With HSE06-D3(BJ)//r²SCAN+rVV10, we obtain for the etch step (*Ge)2(*GeCl)SiCl → the surface without it + SiCl2(g) (SiCl2 leaving, with its neighbour's Cl) on Si0.5Ge0.5(100)-(2×1), with one Cl on each dimer atom (at the Si that starts bonded to Cl at 2.04, Ge at 2.38, Ge at 2.39 and Ge at 2.46 Å, whose 2.39 Å bond breaks, whose 2.38 Å bond breaks, whose 2.46 Å bond breaks, 1.22 nm² cell) (remark: for the first to leave a perfect terrace; its k-points omit Γ, so the gap may be too wide; one random arrangement of the alloy) a computed gap of the thin slab with its surface states (after the step, with any gaseous product gone) of 0.97 eV, a highest occupied level of the slab (after the step, with any gaseous product gone, relative to vacuum) of -6.54 eV and a lowest unoccupied level of the slab (after the step, with any gaseous product gone, relative to vacuum) of -5.57 eV. With r²SCAN+rVV10, we obtain for the etch step (*O)3SiF + NH3(g) → (*O)2SiF(NH2) + *OH (NH3 breaking the Si-O back bond) on OH-functionalized amorphous SiO₂ at 4.1 OH/nm² (Si center, neighbors before reaction F (1.58 Å), O (1.60 Å), O (1.61 Å) and O (1.63 Å), scission of the 1.61 Å bond, 1.45 nm² cell) (remark: one patch of a glass that a learned potential made; one site of one small amorphous model; the reference surface relaxed to a lower form; the surface is metastable, as it has a lower form) a computed gap of the thin slab with its surface states (before the step) of 6.19 eV and a computed gap of the thin slab with its surface states (with the products adsorbed) of 6.20 eV.